Computed values

1. RhCoFe2N (P4/mmm), 1 + 1 superlattice: SevenNet-0 (machine-learned potential) bulk modulus 170 GPa
2. Ta2Zr2C2PN (P4/mmm), 1 + 1 superlattice: MACE-MPA-0 (machine-learned potential) bulk modulus 238 GPa
3. Mg2TeSe (P4/mmm), 1 + 1 superlattice: GGA-PBE bulk modulus 53 GPa
4. IrAgCo6 (P-3m1), 2 + 2 superlattice: PET-OMat-S (machine-learned potential) bulk modulus 168 GPa
5. Y4SbBi3 (Pm-3m): PET-OMAD-S+D3(BJ) (machine-learned potential) bulk modulus 63 GPa
6. diamond cubic Si (Fd-3m): GFN1-xTB (tight binding) bulk modulus 84 GPa [experiment: bulk modulus = 99 GPa (diamond)]
7. SnTiSi2Ge4 (P2221), 2 + 2 superlattice: PET-MAD-S 1.6 (machine-learned potential) bulk modulus 65 GPa
8. PbAg (P4/mmm), 1 + 1 superlattice: DFT-LDA bulk modulus 84 GPa